DFT results

BeCd₃SeTe₃ (Amm2) by DFT-PBEsol -> formation energy -0.4 eV/atom